DD-RSH-CAM gives a Ge atom occupying a Mg lattice site in ordered Mg$_{0.25}$Zn$_{0.75}$Se (P$\bar{4}$3m) (ordered phase of the alloy) a distance from the Ge atom to its nearest neighbour, Se (charge +2) of 2.38 Å, a displacement of the Ge atom from the lattice site (charge +2) of 0.03 Å, a distance from the Ge atom to its nearest neighbour, Se (charge 0) of 2.66 Å and a displacement of the Ge atom from the lattice site (charge 0) of 0.02 Å.